DFT results

Calculations on one Xe atom in normal-density amorphous SiO₂ generated by bond switching (at one cell's bottleneck, in a ring of 8 Si and 8 O atoms, centred 2.06 Å from the nearest atom of the undisturbed glass, closest contact Xe to O 2.81 Å) with r²SCAN+rVV10 (remark: the glass is a bond-switching model) yield a hop length of 6.2 Å, a Δr_max of the glass atoms (initial to final state of the jump) of 0.2 Å, a barrier height of that single hop above the higher of its two minima, at coarser numerical settings of 2.54 eV and an E_TS − E(deeper site) for that single hop at coarser settings of 2.61 eV.